r2SCAN+rVV10 run on C-substituted HfO₂ (monoclinic, P21/c) with a C cation fraction of 3.12%, fully relaxed, single Hf₃₁CO₆₄ SQS finished: mean Bader charge of C = 2.39 e, mean Bader charge of Hf = 2.72 e, mean Bader charge of O = -1.36 e
r2SCAN+rVV10 run on ZrO₂ in the tetragonal P42/nmc phase with 6.25% carbon substitution on the cation sublattice, fully relaxed, single Zr₃₀C₂O₆₄ SQS (remark: the tetragonal cell is distorted, and is tetragonal only on average) finished: mean Bader charge of C = 2.35 e, mean Bader charge of Zr = 2.69 e, mean Bader charge of O = -1.34 e